Calculated properties

A substitutional Sb impurity at the Cd site (Sb<sub>Cd</sub>) in CdZn<sub>3</sub>SO<sub>3</sub> in Pm (+1.5% biaxial strain in the (001) plane (indexed on the ordered cell), 1 in 4) was studied in PBE (remark: doubtful: it includes the strain energy of another functional's geometry), where its substitutional energy equals 0.99 eV.
Within MACE-MPA-0 (machine-learned potential), the (110) facet of LiPS<sub>3</sub> in C2/m (thickness t = 16.9 Å) is found to have a surface formation energy of 0.03 J/m^2.
Within LDA, C substituting for N (next to 3 Ge) in Ge3Si3N8 in P-6 (1 in 16) is found to have a calculated widest gap in the density of states around E<sub>F</sub> of 1.938 eV and a calculated E<sub>LUMO</sub> − E<sub>HOMO</sub> of 0.029 eV.
Zn12SeSTe10 in P1 was studied in PBEsol, where its electron effective mass m* equals 0.09 m_0.
Within PBE, the (110) surface of 3C-SiC in F-43m (4.6 Å film, hydrogen-capped) is found to have an E<sub>vac</sub> − E<sub>VBM</sub> of 5.24 eV.
The (11-20) facet of RhCo in P-6m2 (thickness t = 7.9 Å) was studied in PBEsol, where its vacuum work function equals 4.53 eV.
Within PBEsol, a neutral Cu interstitial in PbSi5C6 in P3m1 (36-atom cell) is found to have a calculated E<sub>LUMO</sub> − E<sub>HOMO</sub> of 0.000 eV.
Cl substituting for Te (next to 3 Sb) in a sheet of GeSb2SeTe3 (1 in 12) was studied in LDA (remark: doubtful), where its vacuum work function equals 4.85 eV.
The (001) facet of B27 titanium monosilicide (thickness t = 10.0 Å) was studied in PBE, where its mean distance to the closest neighbouring atom equals 2.468 Å, its distance between the top and bottom atomic planes of the slab equals 9.192 Å and its minimum atomic pair distance r<sub>min</sub> equals 2.381 Å.
Within PBEsol, ThCu<sub>2</sub>Si<sub>2</sub> in P4/nmm is found to have an atomic volume of 16.2 A^3/atom.
Within MACE-MPA-0 (machine-learned potential), a neutral C vacancy (V<sub>C</sub>) in Hf<sub>3</sub>CN<sub>2</sub> in P2<sub>1</sub>/m (24-atom cell, chemical potentials of the pure elements) is found to have a defect formation enthalpy ΔH<sub>f</sub> of 2.30 eV.
Within r²SCAN+rVV10, a 2D form of Hf<sub>2</sub>ZrSe<sub>4</sub>Te<sub>2</sub> in C2/m (layer count 1) is found to have an E<sub>vac</sub> − E<sub>VBM</sub> of 5.02 eV.
W<sub>2</sub>MoSi<sub>3</sub>Ge<sub>3</sub> in C2 was studied in LAK (remark: doubtful: it includes the strain energy of another functional's geometry), where its formation enthalpy equals 0.06 eV atom⁻¹.
Within r²SCAN, SnPbSi<sub>2</sub>Ge<sub>4</sub> in I-4 is found to have an atomic volume of 25.2 A^3/atom.
ordered Mg<sub>0.5</sub>Zn<sub>0.5</sub>Te in Pmn2<sub>1</sub> was studied in HSE06, where its calculated E<sub>gap</sub> equals 2.47 eV.
The (001) facet of orthorhombic dicalcium stannide (thickness t = 19.2 Å) was studied in PBE+D3(BJ), where its vacuum work function equals 3.24 eV.